First-principles data

Crystal; Functional; Remark; Energy of formation [eV per atom]
2H-YCuO2; LAK; doubtful: it includes the strain energy of another functional's geometry; -2.73